crystal, symmetry, case, method, remark, result
CaF2, Fm-3m, "O on F's site next to a vacancy of Ca, in its lowest form at each charge", DD-r²SCAN, not checked against measurements, "relaxation volume (charge state -2, electron reservoir at the VBM) 19.5 Å³; relaxation volume (charge state -2, electron reservoir at the CBM) -3.2 Å³"
aluminum nitride, -, "Zn-on-Al substitution (Zn_Al), ground-state structure at each charge state q", HSE06, not checked against measurements, "relaxation volume (charge state +1, electron reservoir at the VBM) 4.7 Å³; relaxation volume (charge state +1, electron reservoir at the CBM) 11.6 Å³; linear strain dependence of the formation energy under in-plane biaxial tension on (001), defect charge +1, Fermi level pinned at the valence band edge -17 meV/%; strain derivative of the defect formation energy for uniaxial stress along [100] (tensile strain positive), charge state +1, EF at the VBM, minimum over defect orientations -44 meV/%; formation energy change per unit tensile strain under [100] uniaxial stress, highest value over orientations, q = +1, EF at the valence band maximum 13 meV/%"